First-principles data

formula; symmetry; case; theory; remark; result
Si5C; #10; -; DFT-LDA; -; average DOS within approximately ±0.4 eV of the Fermi level 0.105 states/eV per atom
W3Ga; #223; -; r²SCAN; -; average DOS within approximately ±0.4 eV of the Fermi level 0.361 states/eV per atom
CoCrFeO4; Imma; neutral O interstitial, 28-atom cell; HSE; not the ground state; "average DOS within approximately ±0.4 eV of the Fermi level 0.000 states/eV per atom; total spin moment per cell 44 Bohr magnetons; maximum local spin moment 4.027 Bohr magnetons"
MgHfTi2C; P4/mmm; -; GGA-PBEsol; -; average DOS within approximately ±0.4 eV of the Fermi level 0.631 states/eV per atom
Y2LuAu5; #38; -; r²SCAN; -; "average DOS within approximately ±0.4 eV of the Fermi level 0.514 states/eV per atom; highest Γ-point phonon frequency of the simulation cell 149.3 1/cm"
Y2Au2Pb; #136; -; r²SCAN; -; average DOS within approximately ±0.4 eV of the Fermi level 0.445 states/eV per atom
Mn3FePt2Ni6; #25; neutral Mn antisite on the Ni site (Mn_{Ni}) (site 3 of 3), 24-atom supercell; r²SCAN; -; "average DOS within approximately ±0.4 eV of the Fermi level 0.527 states/eV per atom; degree of spin polarisation around EF -27.49 %; total spin moment per cell 41.41 Bohr magnetons; maximum local spin moment 3.800 Bohr magnetons"
Ba2Mg4GaSn3; #115; neutral Mg vacancy (V_{Mg}) (site 3 of 3), 30-atom supercell; r²SCAN; -; average DOS within approximately ±0.4 eV of the Fermi level 0.405 states/eV per atom
HfTiV2O8; #65; -; r2SCAN+rVV10; -; "average DOS within approximately ±0.4 eV of the Fermi level 0.187 states/eV per atom; degree of spin polarisation around EF 98.23 %; maximum local spin moment 0.882 Bohr magnetons"
Co4InSe8; #119; -; r2SCAN+rVV10; -; average DOS within approximately ±0.4 eV of the Fermi level 0.522 states/eV per atom
Hf4TaNb3N8; #6; W substitutional on Hf (W_{Hf}) (site 3 of 4), 1-in-8 replacement; GGA-PBEsol; -; average DOS within approximately ±0.4 eV of the Fermi level 0.270 states/eV per atom
Mg6CuGa2; #189; -; TPSS; -; average DOS within approximately ±0.4 eV of the Fermi level 0.386 states/eV per atom